Computed values

Calculations on an O atom (bonded to 2 In and 2 Zn at 1.92 to 2.18 Å) in amorphous indium gallium zinc oxide with an atomic ratio of In:Ga:Zn = 5:1:3 (undefected host, quenched structure no. 5) with r2SCAN meta-GGA (remark: such values missed their lab check; a learned potential made the glass) yield a ¹⁷O quadrupole coupling C_Q (eQV_zz/h) of -1.07 MHz and an asymmetry η$_{Q}$ of the quadrupole coupling tensor of 0.74.

Calculations on an O atom (bonded to 1 In and 2 Ga; 3.39 Å from the defect) at an O vacancy (charge +2; the missing O was bonded to 2 Ga and 1 Zn; nearest metals Zn at 2.6 Å, Ga at 2.9 Å, Ga at 3.0 Å, Zn at 3.1 Å and Zn at 3.2 Å) in amorphous indium gallium zinc oxide with an atomic ratio of In:Ga:Zn = 1:1:2 with HSE06 on r2SCAN geometries (remark: such values missed their lab check; a learned potential made the glass; includes a lasting rearrangement of the glass) yield a ¹⁷O quadrupole coupling C_Q (eQV_zz/h) of 6.98 MHz.

Calculations on an O atom (bonded to 1 In and 2 Ga at 1.86 to 2.17 Å) in amorphous In-Ga oxide (In:Ga = 1:5) (defect-free, quenched sample 8) with HSE06 on r2SCAN geometries (remark: such values missed their lab check; a learned potential made the glass) yield a ¹⁷O quadrupole coupling C_Q (eQV_zz/h) of 4.55 MHz.

Calculations on an O atom (bonded to 1 In and 2 Ga at 1.85 to 2.27 Å) in amorphous In-Ga mixed oxide with a molar In-to-Ga ratio of 1:2 (undefected host, quenched structure no. 6) with HSE06 on r2SCAN geometries (remark: such values missed their lab check; a learned potential made the glass) yield a ¹⁷O quadrupole coupling C_Q (eQV_zz/h) of 5.34 MHz.

With HSE06 on r2SCAN geometries, we obtain for an O atom (bonded to 2 In and 2 Zn; 2.98 Å from the defect) at interstitial H (charge +1; as a hydroxyl; nearest metals Ga at 2.6 Å, In at 2.7 Å, In at 2.7 Å, Zn at 3.2 Å and Ga at 3.2 Å) in amorphous indium gallium zinc oxide with an atomic ratio of In:Ga:Zn = 2:3:1 (remark: such values missed their lab check; a learned potential made the glass; includes a lasting rearrangement of the glass) a ¹⁷O quadrupole coupling C_Q (eQV_zz/h) of -1.89 MHz.

With LAK on r2SCAN geometries, we obtain for an O atom (bonded to 2 Ga and 1 Zn; 3.40 Å from the defect) at an O vacancy (charge 0; the missing O was bonded to 1 Ga and 2 Zn; nearest metals Zn at 1.5 Å, Ga at 1.7 Å, Zn at 1.9 Å, Ga at 3.2 Å and In at 3.6 Å) in amorphous indium gallium zinc oxide with an atomic ratio of In:Ga:Zn = 1:4:1 (remark: such values missed their lab check; a learned potential made the glass; includes a lasting rearrangement of the glass) a ¹⁷O quadrupole coupling C_Q (eQV_zz/h) of 5.44 MHz.

With HSE06 on r2SCAN geometries, we obtain for an O atom (bonded to 1 In and 3 Zn; 2.81 Å from the defect) at an O vacancy with one H 3.2 Å away (charge -1; as H on metal; the missing O was bonded to 4 Zn; the metals nearest to the vacant site are Zn at 1.5 Å, Zn at 1.6 Å, Zn at 2.0 Å, Zn at 2.7 Å and Zn at 3.2 Å) in amorphous In-Zn mixed oxide with a molar In-to-Zn ratio of 1:3 (remark: such values missed their lab check; a learned potential made the glass; it may ionize in a larger cell; metals trap two of the electrons, and in HSE06 such forms are almost never as stable as charge +1) a ¹⁷O quadrupole coupling C_Q (eQV_zz/h) of -2.24 MHz.

Calculations on an O atom (bonded to 1 Ga and 3 Zn; 3.06 Å from the defect) at an O vacancy holding one H (charge -1; as H on metal; the missing O was bonded to 2 Ga and 1 Zn; nearest metals Ga at 1.5 Å, Ga at 1.6 Å, Zn at 2.0 Å, Ga at 3.5 Å and Zn at 3.5 Å) in amorphous In-Ga-Zn oxide (In:Ga:Zn = 1:3:2) with LAK on r2SCAN geometries (remark: such values missed their lab check; a learned potential made the glass; metals trap two of the electrons, and in HSE06 such forms are almost never as stable as charge +1; the sign means little, as η is near 1) yield a ¹⁷O quadrupole coupling C_Q (eQV_zz/h) of 2.70 MHz.